trigonal C2 N4 Nb3 Ta3 in #164 by LDA (remark: doubtful: it includes the strain energy of another functional's geometry) => formation energy -1.10 eV per atom
tetragonal In₂AlSb₃ (indium aluminum antimonide) in #119 by LDA (remark: doubtful: it includes the strain energy of another functional's geometry) => formation energy -0.10 eV per atom
tetragonal Pb₂ZrTiO₆ (lead zirconium titanium oxide) in #107 by SevenNet-0 (machine-learned potential) => formation energy -2.40 eV per atom
monoclinic Ge1 Si7 in #6 by GGA-PBEsol => formation energy 0.01 eV per atom
tetragonal intermetallic FePt₂Ni₉ in #123 by GGA-PBE => formation energy -0.07 eV per atom
WAsBr in P-6m2 by GGA-PBEsol (remark: doubtful: it includes the strain energy of another functional's geometry) => formation energy 0.09 eV per atom
Cu4VO4 in P-1 by PBE+U => formation energy -1.17 eV per atom
PbSi3C4 in Amm2 by revPBE+D3(BJ) (remark: doubtful: it includes the strain energy of another functional's geometry) => formation energy 0.34 eV per atom
B4AsSb3 in P-4m2 by GGA-PBE => formation energy 0.32 eV per atom
rhombohedral In2 P1 Sb1 in #160 by r²SCAN => formation energy -0.24 eV per atom
monoclinic intermetallic Au₂AgIn₃Sn₆ in #8 by GGA-PBE => formation energy -0.02 eV per atom
GaAlNAs in P3m1 by PET-OMat-S (machine-learned potential) => formation energy -0.26 eV per atom
monoclinic Ge1 Hf1 N4 Si1 in #8 by GGA-PBE (remark: doubtful: it includes the strain energy of another functional's geometry) => formation energy -0.56 eV per atom
cubic As1 In2 P1 in #216 by GGA-PBEsol => formation energy -0.21 eV per atom
trigonal TiWC (titanium tungsten carbide) in #156 by r²SCAN => formation energy -0.53 eV per atom
Ba2ZrSnO6 in Fm-3m by r²SCAN => formation energy -3.10 eV per atom